DFT results

rev-vdW-DF2//r2SCAN+rVV10 predicts that AlMe3 adsorbed on AlN(10-10), with one OH on each top Al and one H on each top N (undissociated, 1.08 molecules/nm²) (remark: not checked against measurements; the surface is metastable, as it has a lower form) has an adsorption energy with respect to half a free trimethylaluminium dimer of -0.78 eV.
vdW-DF2 gives AlMe3 adsorbed on the bare (100) surface of TiN (undissociated, 0.86 molecules/nm²) (remark: the same calculation in r2SCAN+rVV10 missed its lab check) an adsorption energy with respect to half a free trimethylaluminium dimer of -1.09 eV.